Computed values

Task: estimate the r2SCAN result for LaAlF₆ (R-3m).
Answer: fluorine 2p occupation number per atom 5.6 and F 2p-band center vs. VBM (occupied states) -2.18 eV

Q: What does r2SCAN give for Ti₄Ga₃ (P6₃/m)?
A: The Fermi-level density of states is 0.58 per eV per atom.

Task: estimate the r2SCAN+rVV10 result for KAg₂PSe₄ (I-42m).
Answer: electron mass m* in the basal (ab) plane 0.17 m_e and me*[001] 0.26 m_e

Q: What does r2SCAN give for LaAuSn (F-43m)?
A: The computed band-gap energy is 0.26 eV.

Q: What does r2SCAN give for Sr3PdCu (P21/m)?
A: The lightness (L*) is 76, the CIELAB a* (+ red, − green) is 3, the b* is 8 and the C*ab is 8.

Q: What does r2SCAN give for MnFe₃Si₈ (P4/mmm)?
A: The C11 is 294 GPa, the C12 is 125 GPa, the C13 is 111 GPa, the C33 is 472 GPa, the C44 is 139 GPa and the C66 is 126 GPa.

Task: estimate the r2SCAN result for Ba₃Si₅ (Cmcm).
Answer: position of the reflectivity dip 630 nm and reflectance at the local minimum of the reflection spectrum 33 %

Task: estimate the r2SCAN result for Li4Rh2TlIn (P-4m2).
Answer: indium 5s occupation number per atom 1.3, centroid of the occupied In 5s PDOS (EF = 0) -5.98 eV, indium 5p occupation number per atom 2.4 and centroid of the occupied In 5p PDOS (EF = 0) -2.45 eV

Q: What does r2SCAN give for NaMgF₃ (Cmcm)?
A: The me* is 0.55 m_e.

Q: What does r2SCAN give for LiAmW2O8 (P2/c)?
A: The ΔEf is -2.60 eV per atom.

Q: What does r2SCAN give for LaCu₁₁Ga (C2/m)?
A: The ΔEf is -0.10 eV per atom.

Task: estimate the r2SCAN result for ZrZnGaAl (Pmmm).
Answer: shear modulus 81.7 GPa, modulus of elasticity 198 GPa, transverse contraction ratio 0.21, ρ 6.35 g/cm^3, K 113 GPa and universal anisotropy 0.00